Computed values

Task: estimate the DFT (r2SCAN) result for orthorhombic In3 Mg1 Sn2 [Cmmm, no. 65].
Answer: states at the Fermi level per eV per atom of its element (In 5s) 0.13, states at the Fermi level per eV per atom of its element (In 5p) 0.30, states at the Fermi level per eV per atom of its element (Sn 5s) 0.078 and states at the Fermi level per eV per atom of its element (Sn 5p) 0.46

Task: estimate the DFT (r2SCAN) result for monoclinic Ag4 Ca5 [C2/m, no. 12].
Answer: states at the Fermi level per eV per atom of its element (Ca 3d) 0.55 and states at the Fermi level per eV per atom of its element (Ag 4d) 0.026

Q: What does r²SCAN+rVV10 give for monoclinic Br5 C2 Pu4 [C2/m, no. 12]?
A: The states at the Fermi level per eV per atom of its element (Pu 6d) is 0.057, the states at the Fermi level per eV per atom of its element (Pu 5f) is 1.08, the states at the Fermi level per eV per atom of its element (C 2p) is 0.027 and the states at the Fermi level per eV per atom of its element (Br 4p) is 0.020.

Q: What does DFT (r2SCAN) give for ScPtGaSi [Cmc21]?
A: The states at the Fermi level per eV per atom of its element (Sc 3d) is 0.51, the states at the Fermi level per eV per atom of its element (Pt 5d) is 0.14, the states at the Fermi level per eV per atom of its element (Ga 4s) is 0.024, the states at the Fermi level per eV per atom of its element (Ga 4p) is 0.13 and the states at the Fermi level per eV per atom of its element (Si 3p) is 0.13.

Task: estimate the DFT (r2SCAN) result for tetragonal Au4 In1 Si3 Sr2 [P-4m2, no. 115].
Answer: states at the Fermi level per eV per atom of its element (Sr 4d) 0.37, states at the Fermi level per eV per atom of its element (Au 5d) 0.12, states at the Fermi level per eV per atom of its element (In 5s) 0.094, states at the Fermi level per eV per atom of its element (In 5p) 0.37 and states at the Fermi level per eV per atom of its element (Si 3p) 0.48

Task: estimate the DFT (r2SCAN) result for Ce8CN3Cl4 [R-3m].
Answer: states at the Fermi level per eV per atom of its element (Ce 5d) 0.48, states at the Fermi level per eV per atom of its element (Ce 4f) 0.89, states at the Fermi level per eV per atom of its element (C 2p) 0.095, states at the Fermi level per eV per atom of its element (N 2p) 0.029 and states at the Fermi level per eV per atom of its element (Cl 3p) 0.023

Q: What does DFT (r2SCAN) give for monoclinic Ca2 Sc3 Sn4 [P21/c, no. 14]?
A: The states at the Fermi level per eV per atom of its element (Ca 3d) is 0.14, the states at the Fermi level per eV per atom of its element (Sc 3d) is 0.49, the states at the Fermi level per eV per atom of its element (Sn 5s) is 0.008 and the states at the Fermi level per eV per atom of its element (Sn 5p) is 0.13.

Q: What does DFT (r2SCAN) give for V12PdGe3 [Pmmm]?
A: The states at the Fermi level per eV per atom of its element (V 3d) is 1.26, the states at the Fermi level per eV per atom of its element (Pd 4d) is 0.37, the states at the Fermi level per eV per atom of its element (Ge 4s) is 0.016 and the states at the Fermi level per eV per atom of its element (Ge 4p) is 0.16.

Q: What does DFT (r2SCAN) give for orthorhombic As2 Rh1 Sr1 [Cmcm, no. 63]?
A: The states at the Fermi level per eV per atom of its element (Sr 4d) is 0.24, the states at the Fermi level per eV per atom of its element (Rh 4d) is 0.82, the states at the Fermi level per eV per atom of its element (As 4s) is 0.084 and the states at the Fermi level per eV per atom of its element (As 4p) is 0.42.

Task: estimate the DFT (r2SCAN) result for NdNi2Si2 [I4/mmm].
Answer: states at the Fermi level per eV per atom of its element (Nd 5d) 0.68, states at the Fermi level per eV per atom of its element (Ni 3d) 0.74 and states at the Fermi level per eV per atom of its element (Si 3p) 0.33

Q: What does DFT (r2SCAN) give for MoSi2-type Ti2Pd [I4/mmm]?
A: The states at the Fermi level per eV per atom of its element (Ti 3d) is 0.61 and the states at the Fermi level per eV per atom of its element (Pd 4d) is 0.20.

Q: What does DFT (r2SCAN) give for orthorhombic In5 Ru6 Ta1 [Cmmm, no. 65]?
A: The states at the Fermi level per eV per atom of its element (Ta 5d) is 0.23, the states at the Fermi level per eV per atom of its element (Ru 4d) is 0.96, the states at the Fermi level per eV per atom of its element (In 5s) is 0.014 and the states at the Fermi level per eV per atom of its element (In 5p) is 0.14.

Q: What does DFT (r2SCAN) give for orthorhombic Cu1 Ga1 Mg1 Rh1 [Pmmm, no. 47]?
A: The states at the Fermi level per eV per atom of its element (Rh 4d) is 0.82, the states at the Fermi level per eV per atom of its element (Cu 3d) is 0.097, the states at the Fermi level per eV per atom of its element (Ga 4s) is 0.063 and the states at the Fermi level per eV per atom of its element (Ga 4p) is 0.43.

Q: What does DFT (r2SCAN) give for rhombohedral Al1 Mg3 Pd4 Y16 [R3m, no. 160]?
A: The states at the Fermi level per eV per atom of its element (Y 4d) is 1.05, the states at the Fermi level per eV per atom of its element (Pd 4d) is 0.11 and the states at the Fermi level per eV per atom of its element (Al 3p) is 0.41.

Task: estimate the DFT (r2SCAN) result for hexagonal Cu1 Ni2 Sc3 Zn3 [P-62m, no. 189].
Answer: states at the Fermi level per eV per atom of its element (Sc 3d) 1.04, states at the Fermi level per eV per atom of its element (Ni 3d) 0.38, states at the Fermi level per eV per atom of its element (Cu 3d) 0.095 and states at the Fermi level per eV per atom of its element (Zn 3d) 0.011

Q: What does DFT (r2SCAN) give for cubic Ga1 Mg1 Sc1 Zn1 [F-43m, no. 216]?
A: The states at the Fermi level per eV per atom of its element (Sc 3d) is 0.56, the states at the Fermi level per eV per atom of its element (Zn 3d) is 0.005, the states at the Fermi level per eV per atom of its element (Ga 4s) is 0.031 and the states at the Fermi level per eV per atom of its element (Ga 4p) is 0.14.

Q: What does DFT (r2SCAN) give for monoclinic Ga1 Zn11 Zr1 [C2/m, no. 12]?
A: The states at the Fermi level per eV per atom of its element (Zr 4d) is 1.17, the states at the Fermi level per eV per atom of its element (Zn 3d) is 0.007, the states at the Fermi level per eV per atom of its element (Ga 4s) is 0.040 and the states at the Fermi level per eV per atom of its element (Ga 4p) is 0.20.

Q: What does DFT (r2SCAN) give for tetragonal Pd1 Pt2 Y1 [P4/mmm, no. 123]?
A: The states at the Fermi level per eV per atom of its element (Y 4d) is 0.29, the states at the Fermi level per eV per atom of its element (Pd 4d) is 0.58 and the states at the Fermi level per eV per atom of its element (Pt 5d) is 0.58.

Task: estimate the DFT (r2SCAN) result for orthorhombic Mg4 Pt1 Y1 [Pmma, no. 51].
Answer: states at the Fermi level per eV per atom of its element (Y 4d) 1.23 and states at the Fermi level per eV per atom of its element (Pt 5d) 0.16

Task: estimate the DFT (r2SCAN) result for VMnRuSi [F-43m].
Answer: states at the Fermi level per eV per atom of its element (V 3d) 0.20, states at the Fermi level per eV per atom of its element (Mn 3d) 0.28, states at the Fermi level per eV per atom of its element (Ru 4d) 0.13 and states at the Fermi level per eV per atom of its element (Si 3p) 0.010

Task: estimate the DFT (r2SCAN) result for Mo2CoNi [Pmmm].
Answer: states at the Fermi level per eV per atom of its element (Mo 4d) 0.63, states at the Fermi level per eV per atom of its element (Co 3d) 0.49 and states at the Fermi level per eV per atom of its element (Ni 3d) 0.81

Task: estimate the DFT (r2SCAN) result for monoclinic Au1 Sn1 Sr4 [C2/c, no. 15].
Answer: states at the Fermi level per eV per atom of its element (Sr 4d) 0.64, states at the Fermi level per eV per atom of its element (Au 5d) 0.029, states at the Fermi level per eV per atom of its element (Sn 5s) 0.028 and states at the Fermi level per eV per atom of its element (Sn 5p) 0.45

Task: estimate the DFT (r2SCAN) result for orthorhombic Ta1 V1 W1 [Imma, no. 74].
Answer: states at the Fermi level per eV per atom of its element (Ta 5d) 0.28, states at the Fermi level per eV per atom of its element (V 3d) 0.62 and states at the Fermi level per eV per atom of its element (W 5d) 0.29

Q: What does DFT (r2SCAN) give for tetragonal Cu1 Nb1 Ti1 [P4/nmm, no. 129]?
A: The states at the Fermi level per eV per atom of its element (Ti 3d) is 1.13, the states at the Fermi level per eV per atom of its element (Nb 4d) is 0.92 and the states at the Fermi level per eV per atom of its element (Cu 3d) is 0.078.

Q: What does DFT (r2SCAN) give for tetragonal Ca2 In8 Mg1 [P4/mmm, no. 123]?
A: The states at the Fermi level per eV per atom of its element (Ca 3d) is 0.38, the states at the Fermi level per eV per atom of its element (In 5s) is 0.12 and the states at the Fermi level per eV per atom of its element (In 5p) is 0.36.

Task: estimate the DFT (r2SCAN) result for hexagonal Ge6 Hf1 Mn6 [P6/mmm, no. 191].
Answer: states at the Fermi level per eV per atom of its element (Hf 5d) 0.35, states at the Fermi level per eV per atom of its element (Mn 3d) 0.33, states at the Fermi level per eV per atom of its element (Ge 4s) 0.016 and states at the Fermi level per eV per atom of its element (Ge 4p) 0.11

Task: estimate the DFT (r2SCAN) result for hexagonal Fe5 Si3 [P63/mcm, no. 193].
Answer: states at the Fermi level per eV per atom of its element (Fe 3d) 0.76 and states at the Fermi level per eV per atom of its element (Si 3p) 0.12

Task: estimate the DFT (r2SCAN) result for cubic Ti3 W1 [Fm-3m, no. 225].
Answer: states at the Fermi level per eV per atom of its element (Ti 3d) 1.21 and states at the Fermi level per eV per atom of its element (W 5d) 0.88

Task: estimate the r²SCAN+rVV10 result for triclinic Na1 Te4 Ti1 V1 [P1, no. 1].
Answer: states at the Fermi level per eV per atom of its element (Ti 3d) 0.48, states at the Fermi level per eV per atom of its element (V 3d) 0.90, states at the Fermi level per eV per atom of its element (Te 5s) 0.004 and states at the Fermi level per eV per atom of its element (Te 5p) 0.21

Q: What does DFT (r2SCAN) give for monoclinic Ag1 In1 Zn2 [Cm, no. 8]?
A: The states at the Fermi level per eV per atom of its element (Ag 4d) is 0.043, the states at the Fermi level per eV per atom of its element (Zn 3d) is 0.006, the states at the Fermi level per eV per atom of its element (In 5s) is 0.082 and the states at the Fermi level per eV per atom of its element (In 5p) is 0.43.

Task: estimate the DFT (r2SCAN) result for monoclinic Au2 Cs6 O1 Rb2 [C2/m, no. 12].
Answer: states at the Fermi level per eV per atom of its element (Au 5d) 0.004 and states at the Fermi level per eV per atom of its element (O 2p) 0.098

Q: What does DFT (r2SCAN) give for monoclinic Ge9 Sb3 Ti20 [Pm, no. 6]?
A: The states at the Fermi level per eV per atom of its element (Ti 3d) is 0.99, the states at the Fermi level per eV per atom of its element (Ge 4s) is 0.007, the states at the Fermi level per eV per atom of its element (Ge 4p) is 0.068, the states at the Fermi level per eV per atom of its element (Sb 5s) is 0.005 and the states at the Fermi level per eV per atom of its element (Sb 5p) is 0.053.